HSE06 run on α-Al2O3, N_O-Cu_i complex (remark: N_O–Cu_i(+5) may not be converged) finished: metastable transition level above valence band (+5/+4) = 0.19 eV, metastable transition level below conduction band (+5/+4) = 7.91 eV
r2SCAN run on AlN, C_N-Ca_Al complex (remark: C_N–Ca_Al(+4) may not be converged) finished: metastable transition level above valence band (+4/+3) = 0.47 eV
r2SCAN run on 2H-WSe2, H_i-H_i complex finished: metastable transition level above valence band (+2/+1) = 0.60 eV
HSE06 run on monoclinic ZrO2 (P21/c), La on Zr's site next to interstitial F (remark: the host may rearrange around La_Zr–F_i(0)) finished: metastable transition level above valence band (0/-1) = 2.44 eV, metastable transition level below conduction band (0/-1) = 2.77 eV
r2SCAN run on diamond cubic Si (Fd-3m), Sn on Si's site next to interstitial Si finished: metastable transition level above valence band (+2/+1) = 0.47 eV, metastable transition level above valence band (+1/0) = 0.58 eV
HSE06 run on InGaZnO4 (P2/m), Si on Ga's site next to a vacancy of O, an ordered alloy finished: metastable transition level above valence band (+3/+2) = 2.68 eV, metastable transition level below conduction band (+3/+2) = 0.30 eV, metastable transition level above valence band (+2/+1) = 1.82 eV, metastable transition level below conduction band (+2/+1) = 1.16 eV
HSE06 run on monoclinic HfO2, C_O defect finished: metastable transition level above valence band (+1/0) = 3.08 eV, metastable transition level below conduction band (+1/0) = 2.61 eV, metastable transition level above valence band (0/-1) = 2.87 eV, metastable transition level below conduction band (0/-1) = 2.82 eV, metastable transition level above valence band (-1/-2) = 2.96 eV, metastable transition level below conduction band (-1/-2) = 2.73 eV
HSE06 run on α-quartz SiO2 (P3_221), F_O-V_O complex (remark: F_O–v_O(+3) may not be converged) finished: metastable transition level above valence band (+3/+2) = 2.77 eV, metastable transition level below conduction band (+3/+2) = 5.01 eV
r2SCAN run on anatase (TiO2), F_O-V_Ti complex (remark: the host may rearrange around F_O–v_Ti(+1); the host may rearrange around F_O–v_Ti(0)) finished: metastable transition level above valence band (+1/0) = 1.30 eV
HSE06 run on hafnon (HfSiO4), P_Si-V_Hf complex (remark: P_Si–v_Hf can rearrange into a lower defect) finished: metastable transition level above valence band (0/-1) = 1.31 eV, metastable transition level below conduction band (0/-1) = 5.93 eV, metastable transition level above valence band (-1/-2) = 2.06 eV, metastable transition level below conduction band (-1/-2) = 5.18 eV, metastable transition level above valence band (-2/-3) = 1.71 eV, metastable transition level below conduction band (-2/-3) = 5.53 eV
r2SCAN run on beta-Si3N4, Si_N-O_i complex (remark: Si_N–O_i can rearrange into a lower defect) finished: metastable transition level above valence band (0/-1) = 1.56 eV, metastable transition level above valence band (-1/-2) = 4.86 eV, metastable transition level above valence band (-2/-3) = 3.56 eV
r2SCAN run on CdTe, Na_Cd-Na_Cd complex (remark: a lower state of Na_Cd–Na_Cd(0) may be missing) finished: metastable transition level above valence band (0/-1) = 0.41 eV